Simulation summary

At the r²SCAN level, an O vacancy with added H and OH near the interface of amorphous SiO2 on amorphous InGaZnO4 (model 2) (1.7 Å into the amorphous SiO2 from interface 1) (remark: one site in one model; a lower structure may be missing; not checked against measurements) shows a binding energy (positive if bound) relative to a free H atom and a free OH radical (charge 0 before and after) of 8.22 eV and a binding energy (positive if bound) relative to a free H atom and a free OH radical (Fermi level at the CBM of amorphous InGaZnO4) of 8.22 eV.